Computed values

MFM capacitor at 0 V (ferroelectric: tetragonal P4mm BaTiO3 (001), both electrodes: Pt (001)), 9 cation planes thick, ending in BaO, fcc Pt strained to fit the film, abrupt single-domain model
functional: PBEsol with a finer k-mesh on r2SCAN+rVV10 geometries
remark: the same calculation in r2SCAN+rVV10 missed its lab check; the film is so thin that its interfaces distort its middle; includes any change in the interface's bonding
ΔΦ_B for electrons (P away from electrode − P toward electrode): -0.26 eV

MFM capacitor at 0 V (ferroelectric: tetragonal P4mm PbTiO3 (001), both electrodes: Pd (001)), 16 cation planes thick, ending in TiO2 below and PbO above, fcc Pd strained to fit the film, abrupt single-domain model, at the top electrode
functional: spin-polarized r2SCAN+rVV10 on geometries relaxed without spin
remark: the same calculation in r2SCAN+rVV10 missed its lab check; carriers spilled into the film in r2SCAN+rVV10, so barriers and fields reflect a pinned band edge, not the interface; includes any change in the interface's bonding
ΔΦ_B for electrons (P away from electrode − P toward electrode): 0.74 eV

a shorted capacitor of polar (Pca21) Hf0.5Zr0.5O2 (111) between Si-ended CoSi2(111) electrodes, 6 cation planes thick, ordered alloy, fluorite-type CoSi2 strained to fit the film, abrupt single-domain model, polarization counted from cubic fluorite
functional: PBEsol with a finer k-mesh on r2SCAN+rVV10 geometries
remark: the same calculation in r2SCAN+rVV10 missed its lab check; includes any change in the interface's bonding
ΔΦ_B for electrons (P away from electrode − P toward electrode): -0.06 eV

short-circuited Ru/wz-Al0.67Sc0.33N/Ru heterostructure with all layers (0001)-oriented, monodomain film with 6 cation planes and abrupt contacts, chemically ordered with the minority cation in zigzag chains, lattice mismatch taken up by straining the hcp Ru
functional: RPBE on r2SCAN+rVV10 geometries
remark: the same calculation in r2SCAN+rVV10 missed its lab check; the film is so thin that its interfaces distort its middle; includes any change in the interface's bonding
ΔΦ_B for electrons (P away from electrode − P toward electrode): -0.48 eV

short-circuited NiSi2(001)/AlN(0001)/NiSi2(001) capacitor with a wurtzite film and Si-terminated electrodes, abrupt single-domain model, 8 cation planes across the film, NiSi2 (Fm-3m fluorite) lattice-matched to the film by strain
functional: PBEsol on r2SCAN+rVV10 geometries
remark: the same calculation in r2SCAN+rVV10 missed its lab check; an electrode reconstructed; includes any change in the interface's bonding
ΔΦ_B for electrons (P away from electrode − P toward electrode): -0.67 eV

polar Pca2_1 Hf0.5Zr0.5O2(001) slab between the (0001) faces of two ruthenium electrodes shorted together, single-domain ordered-alloy slab with 8 cation planes, hexagonal close-packed ruthenium strained to match it, abrupt contacts, P = 0 for cubic fluorite
functional: RPBE on r2SCAN+rVV10 geometries
remark: the same calculation in r2SCAN+rVV10 missed its lab check; the electrode is strained by up to 5.9%; includes any change in the interface's bonding
ΔΦ_B for electrons (P away from electrode − P toward electrode): -0.20 eV

shorted BaTiO3 FeCAP (P4mm phase, (001) orientation) with RuO2-terminated SrRuO3(001) on both sides, thickness 17 cation planes, terminated by BaO, SrRuO3 in the cubic perovskite structure strained to match the ferroelectric, abrupt junctions, single-domain state
functional: TASK on r2SCAN+rVV10 geometries
remark: the same calculation in r2SCAN+rVV10 missed its lab check; sensitive to spin; includes any change in the interface's bonding
ΔΦ_B for electrons (P away from electrode − P toward electrode): 0.84 eV

short-circuited metal-insulator-metal stack (metal: Pt(111), insulator: wurtzite Al0.67Sc0.33N(0001)), 8 cation planes thick, ordered alloy with zigzag chains of the rarer cation, at +1% biaxial strain, fcc Pt strained to fit the film, abrupt single-domain model
functional: PBEsol with a finer k-mesh on r2SCAN+rVV10 geometries
remark: the same calculation in r2SCAN+rVV10 missed its lab check; includes any change in the interface's bonding
ΔΦ_B for electrons (P away from electrode − P toward electrode): -0.20 eV

polar Pca2_1 Hf0.5Zr0.5O2(001) slab between the (110) faces of two tungsten electrodes shorted together, 8 cation planes thick, ordered alloy, bcc W strained to fit the film, abrupt single-domain model, polarization counted from cubic fluorite, with 1/2 O added and 1/2 H added for each outermost cation at its top interface, at the top electrode
functional: RPBE on r2SCAN+rVV10 geometries
remark: the same calculation in r2SCAN+rVV10 missed its lab check; includes any change in the interface's bonding
ΔΦ_B for electrons (P away from electrode − P toward electrode): 0.01 eV

MFM capacitor at 0 V (ferroelectric: tetragonal P4mm PbTiO3 (001), both electrodes: Pt (001)), 17 cation layers, PbO-terminated, -2% biaxial strain, fcc Pt strained to match the film, abrupt interfaces, single domain
functional: r2SCAN+rVV10
remark: this method missed its lab check; includes any change in the interface's bonding
ΔΦ_B for electrons (P away from electrode − P toward electrode): 0.66 eV
n-type Schottky barrier shift for P away from the electrode relative to P toward it, rescaled to a thick ferroelectric layer: 0.69 eV
screening length λ_eff: 0.028 Å

a shorted capacitor of polar (Pca21) ZrO2 (111) between Ir(111) electrodes, 6 cation planes thick, fcc Ir strained to fit the film, abrupt single-domain model, polarization counted from cubic fluorite
functional: PBEsol with a finer k-mesh on r2SCAN+rVV10 geometries
remark: the same calculation in r2SCAN+rVV10 missed its lab check; includes any change in the interface's bonding
ΔΦ_B for electrons (P away from electrode − P toward electrode): -0.18 eV

short-circuited metal-insulator-metal stack (metal: Al(111), insulator: wurtzite Al0.67Sc0.33N(0001)), 8 cation planes thick, ordered alloy with zigzag chains of the rarer cation, fcc Al strained to fit the film, abrupt single-domain model, with 2/3 N added for each outermost cation at its top interface, at the bottom electrode
functional: RPBE on r2SCAN+rVV10 geometries
remark: the same calculation in r2SCAN+rVV10 missed its lab check; an electrode reconstructed; includes any change in the interface's bonding
ΔΦ_B for electrons (P away from electrode − P toward electrode): -0.08 eV